DFT results

With r²SCAN+U+rVV10, we obtain for ScFeO$_{2}$Cl$_{2}$ in Pmm2 a hole density-of-states effective mass of 4.8 m0, a valence-band effective DOS at 300 K of 2.6e+20 cm⁻³ and a valence-band separation E$_{v1}$ − E$_{v2}$ within the VBM spin channel of 0.10 eV. With r²SCAN+rVV10, we obtain for InSr$_{2}$As$_{2}$ in Cmc2$_{1}$ a plasma frequency ω$_{p}$ of 2.04 eV, a root-mean-square Fermi velocity of 4.57 ×10⁵ m/s, a bulk resistivity × electron mean free path of 57.4 ×10⁻¹⁶ Ω m², a lowest Drude plasma frequency of 1.04 eV, a maximum Drude plasma frequency of 3.12 eV and a resistivity–mean free path product along the best axis of 26.4 ×10⁻¹⁶ Ω m². With r2SCAN, we obtain for V$_{3}$Sc$_{2}$Ge$_{4}$ in P2$_{1}$/c a density of states at the Fermi energy of 0.36 per eV per atom. With r2SCAN, we obtain for RhScCa in P4/nmm a product of resistivity and electron mean free path along the least favourable axis of 28.5 ×10⁻¹⁶ Ω m². Calculations on Sn$_{3}$In in P2$_{1}$/m with r2SCAN yield a width of the photon-energy range with hyperbolic dispersion of 0.00 eV and an average interband dielectric loss factor ε″ over the 800–2500 nm band of 86. Calculations on PtPb$_{2}$Cl$_{6}$ in P2$_{1}$/c with r²SCAN+rVV10 yield an energy above hull (E$_{hull}$) of 18 meV/atom, an atomisation energy per atom of 3.41 eV per atom, a theoretical density of 6.01 g/cm3 and a formation energy with SOC of -1.087 eV per atom. With r2SCAN, we obtain for Rh2NbIn in I4/mmm an average atomic basin volume of rhodium from Bader analysis of 17.8 Å^3, an average atomic basin volume of niobium from Bader analysis of 13.4 Å^3 and an average atomic basin volume of indium from Bader analysis of 15.2 Å^3. With r2SCAN, we obtain for Ga$_{2}$Pt$_{3}$Y in P6/mmm an average partial charge on yttrium by Bader partitioning of 1.88 e, an average partial charge on platinum by Bader partitioning of -1.00 e and an average partial charge on gallium by Bader partitioning of 0.56 e. With r2SCAN, we obtain for Pd$_{2}$Sr$_{3}$P$_{3}$ in Cmcm an unscreened free-electron (Drude) plasma energy of 2.45 eV, a minimum unscreened plasma energy over polarizations of 1.07 eV, a lowest plasmon frequency of 14.19 eV, a solar-weighted absorptance of an optically thick sample of 64 %, a T$_{vis}$ of a 10 nm film of 43 % and a width of the photon-energy range with hyperbolic dispersion of 0.67 eV. With r²SCAN+rVV10, we obtain for AgYTeSe in P2$_{1}$ a conduction-band effective mass of 0.59 m0. Calculations on ZrPbO$_{3}$ in P4mm with HSE06 yield a calculated energy band gap of 3.2 eV. Calculations on Y6NpO12 in R-3 with r²SCAN+U yield a shortest Np–O distance of 2.07 angstrom and a shortest Y–O distance of 2.21 angstrom. Calculations on BiFe$_{3}$Y$_{3}$ in P6$_{3}$/m with r2SCAN yield an average volume per atom of 23 A^3/atom. Calculations on AlGa$_{2}$Sr$_{2}$ in C2/m with r2SCAN yield a reflectance (λ = 450 nm) of 43 %, a reflectance (λ = 550 nm) of 47 %, a reflectance (λ = 633 nm) of 50 % and a reflectance (λ = 650 nm) of 51 %. With r2SCAN, we obtain for HfPdLi$_{4}$O$_{6}$ in C2 an average atomic basin volume of lithium from Bader analysis of 3.0 Å^3, an average atomic basin volume of palladium from Bader analysis of 10.8 Å^3, an average atomic basin volume of hafnium from Bader analysis of 9.7 Å^3 and an average atomic basin volume of oxygen from Bader analysis of 13.6 Å^3. Calculations on ZrCaNa$_{2}$Si$_{2}$O$_{7}$F$_{2}$ in P2$_{1}$/c with r2SCAN yield an average atomic basin volume of sodium from Bader analysis of 8.3 Å^3, an average atomic basin volume of calcium from Bader analysis of 11.9 Å^3, an average atomic basin volume of zirconium from Bader analysis of 10.0 Å^3, an average atomic basin volume of silicon from Bader analysis of 2.8 Å^3, an average atomic basin volume of oxygen from Bader analysis of 16.4 Å^3 and an average atomic basin volume of fluorine from Bader analysis of 16.1 Å^3.